Calculated properties

When a neutral vacancy on the S sublattice (site 3 of 3) in Hf$_{2}$Zr$_{2}$S$_{3}$Se$_{5}$ (#1) (cell size N$_{atoms}$ = 24) is calculated with r2SCAN+D3(BJ) (remark: doubtful: the moment doesn't fit the electron count, so bands are partly filled on this k-mesh), the net spin moment of the cell is 1.701 μB and the largest spin moment on one atom is 0.336 μB. We ran vdW-DF3-opt2 on a neutral H interstitial defect in SrPtGa$_{6}$ (#123) (32-atom simulation cell, with respect to the elemental phases) (remark: doubtful: it includes the strain energy of another functional's geometry) and found that its formation energy is 0.5 eV.